A substitutional Ni impurity at the Co site (next to 12 Co) in Co3Zn (P-6m2) (16.7% Ni doping) was studied in LDA, where its density of states within about 0.4 eV of the Fermi level equals 1.106 states/eV per atom, its spin polarisation near the Fermi level equals -33.11 %, its net spin moment of the cell equals 6.984 μB and its largest spin moment on one atom equals 1.383 μB.
half-Heusler TiIrAs (F-43m) was studied in evGW0@r²SCAN, where its theoretical widest gap near the Fermi level equals 0.887 eV and its theoretical gap between filled and empty levels equals 0.887 eV.